Computed values

| compound | space group | case | method | remark | result |
|---|---|---|---|---|---|
| h-BN | P63/mmc | vacancy of B next to a vacancy of N, at the measured lattice, charge -1, spin 1/2, about C2v symmetry, nucleus: B with 3 N at 1.44 to 1.47 Å, 2.87 Å from the atom with the most spin, mean of 2 alike | HSE06 | in a test radical the isotropic part was over 25% off the all-electron value | isotropic ¹¹B hyperfine coupling constant -1.41 MHz; ¹¹B anisotropic hyperfine constant b (A∥ = a + 2b) 0.71 MHz |
| MoCl4 + N2H4 → Mo(NH2NH)Cl3 + HCl (gas-phase protonolysis) | - | - | CCSD(T)//ωB97X-D3(BJ) | the same calculation in ωB97M-V missed its lab check on transition metals' reaction enthalpies | 298 K reaction enthalpy -17.0 kJ/mol |
| gas-phase dissociative electron attachment e⁻ + MgMe → Mg + CH3⁻ | - | - | B2GP-PLYP-D3(BJ)//ωB97X-D3(BJ) | not checked against measurements | 0 K thermochemical threshold energy 1.08 eV |
| SiHI2* -> SiI2* + H* on RhSi(011) with the MnP structure, Si-terminated, in the b < a < c setting | - | - | harmonic transition-state theory on rev-vdW-DF2 | this method missed its lab check on barriers | log10 kf(200 °C) in s⁻¹ 10.2; log10 kf(300 °C) in s⁻¹ 10.7; log10 kf(400 °C) in s⁻¹ 11.2; log10 of the reverse rate constant in s⁻¹ at 300 °C, per site at unit coverages 8.8 |
| α-GeSe | - | Ga_Ge | HSE06 | not checked against measurements | highest stable charge state 1 e; lowest thermodynamically stable charge state -1 e |
| bixbyite In2O3 | Ia-3 | interstitial Mg, charge +2, no free-carrier scattering | HSE06 (partly with r2SCAN force constants) + T-matrix and Boltzmann transport | the same calculation in r2SCAN missed its lab check on dopants that give free carriers; the defect's scattering is probably a little low | critical defect concentration for a 10% drop in κL at room temperature 6.2e+19 cm⁻³ |
| bare Cu(111) slab | - | reaction Ru(tmm)(CO)3 → Ru(tmm)(CO)2* + CO* (Ru(tmm)(CO)3 = tricarbonyl(trimethylenemethane)ruthenium) at a full inhibitor layer of benzenethiol (bound by PhSH → C6H5S* + ½ H2; 5.4 per nm²), less one molecule per cell,, surface cell area 1.48 nm² | r2SCAN+rVV10 | not checked against measurements; a higher saddle may lie on the way; a lower path may exist; the inhibitors move aside, over an unknown barrier | ΔETS (vs. separated reactants) 2.90 eV; activation barrier relative to the adsorbed state 3.34 eV; ΔE‡ shift of the TS level by the inhibitor (inhibited − uninhibited, best site on each) 3.65 eV |
| aqueous conversion of [Ge(C6H4O2)2(H2O)2] (octahedral, singlet, ligand bound by 4 phenolic O) to [Ge(C6H4O2)(C6H5O2)(OH)(H2O)2] (octahedral, singlet, ligand bound by 3 phenolic O, protonated at phenolic O) | - | balanced by liquid water; ligand, in any protonation state: catecholate | PBE0-D3(BJ)/SMD//B3LYP-D4 with no outer waters | not checked against measurements | standard Gibbs free energy change at 25 °C 19.7 kJ/mol |